First-principles data

VW2Se6 in Cm, monoclinic was studied in vdW-DF2 (remark: doubtful: it includes the strain energy of another functional's geometry), where its enthalpy of formation equals -0.38 eV atom⁻¹.
Within r²SCAN+D3(BJ), BiSb5Se9 in Cm, monoclinic is found to have an enthalpy of formation of -0.30 eV atom⁻¹.
Within optPBE-vdW, Ga4CoRuSc3 in P-6, hexagonal is found to have an enthalpy of formation of -0.60 eV atom⁻¹.
ordered ZnS0.2Se0.6Te0.2 in R3m, rhombohedral was studied in MACE-MPA-0 (machine-learned potential), where its enthalpy of formation equals -0.67 eV atom⁻¹.
Within GGA-PBEsol, ZnMg4Ca2 in R-3m, rhombohedral is found to have an enthalpy of formation of -0.06 eV atom⁻¹.
CuCr2C in Pmmn, orthorhombic was studied in PET-OMat-S (machine-learned potential), where its enthalpy of formation equals 0.07 eV atom⁻¹.
Within PET-MAD-S 1.6+D3(BJ) (machine-learned potential), PdRb2Br2ClI in Amm2, orthorhombic is found to have an enthalpy of formation of -1.50 eV atom⁻¹.
In3GaP3Sb in Amm2 was studied in GGA-PBEsol, where its enthalpy of formation equals -0.18 eV atom⁻¹.
Within LDA, Ga5SbAs2Se3 in Pmm2, orthorhombic (remark: doubtful: it includes the strain energy of another functional's geometry) is found to have an enthalpy of formation of -0.35 eV atom⁻¹.
Ba4IrCuZn2 in P-6m2 was studied in r²SCAN, where its enthalpy of formation equals -0.22 eV atom⁻¹.
Within HSE06, ordered Hf1.5Zr3Ti1.5FeSe2 in P31m, trigonal (remark: doubtful: it includes the strain energy of another functional's geometry) is found to have an enthalpy of formation of -0.51 eV atom⁻¹.
Within optPBE-vdW, BaIn2Ir4Sn4 in I-42m (remark: doubtful: it includes the strain energy of another functional's geometry) is found to have an enthalpy of formation of -0.38 eV atom⁻¹.
Within SevenNet-0 (machine-learned potential), AlFeCr2 in F-43m, cubic is found to have an enthalpy of formation of -0.17 eV atom⁻¹.
ordered CuIn0.5Ga2.5P2S2 in I-42m, tetragonal was studied in SOGGA11, where its enthalpy of formation equals -0.35 eV atom⁻¹.
Within vdW-DF2, PtGdSi in I41md, tetragonal (remark: doubtful: it includes the strain energy of another functional's geometry) is found to have an enthalpy of formation of -0.98 eV atom⁻¹.
Within BLYP, AuAgRb2Cs2P2 in C2, monoclinic is found to have an enthalpy of formation of -0.53 eV atom⁻¹.